Computed values

Pb2SnTiS6 [Pmm2, orthorhombic]
functional: SevenNet-0 (machine-learned potential)
ΔEf: -0.63 eV/atom

FeNiB2 [P2_1/m, monoclinic], +1.5% [100] uniaxial strain, lateral dimensions fixed
functional: MACE-MPA-0 (machine-learned potential)
total energy per atom referenced to zero strain: 2.262 meV/atom
tension-positive uniaxial stress: 5.901 GPa

VTa2NbO8 [Pmmm]
functional: GGA-PBEsol
density of electronic states g(E) within roughly 0.4 eV on either side of the Fermi level: 0.486 states/eV per atom
spin polarisation of the electronic states near the Fermi level: 40.54 %
maximum spin magnetic moment on a single atom: 1.505 μB

InAl2 [P-3m1]
functional: PET-MAD-S 1.6 (machine-learned potential)
bulk modulus: 66 GPa

PbTi2SnO6 [P4/mmm, tetragonal]
functional: GGA-PBEsol
remark: doubtful
CBM effective mass: 0.64 m₀

Mo6PbSn [Pm-3, cubic]
functional: SCAN
remark: doubtful: it includes the strain energy of another functional's geometry
ΔEf: 0.25 eV/atom

Ga2AlN3 [Cm], +4.5% biaxial strain in the (100) plane
functional: MACE-MPA-0 (machine-learned potential)
total energy per atom referenced to zero strain: 44.49 meV/atom
average in-plane stress (σxx + σyy)/2 (tensile > 0): 13.51 GPa

Ga5SbSe2Te7 [P3m1, trigonal]
functional: rVV10
ΔEf: -0.17 eV/atom

Co4GeSi3 [P21], +4.5% shear strain between [100] and [010]
functional: SevenNet-l3i5 (machine-learned potential)
total energy per atom referenced to zero strain: 6.302 meV/atom
shear stress component: 3.951 GPa

ordered Sc0.5Al0.5N [Pmc2_1, orthorhombic], Pm chemical order, 67% hetero-pairs
functional: GGA-PBE
cell volume per atom: 12.4 Å3/atom

RuIr2NbO8 [Cmm2, orthorhombic], -0.5% (001) biaxial strain
functional: GGA-PBEsol
cell volume per atom: 10.8 Å3/atom

WTeO3Se3 [Cmm2, orthorhombic], under 3 GPa pressure
functional: PET-OMAD-S (machine-learned potential)
cell volume per atom: 23.5 Å3/atom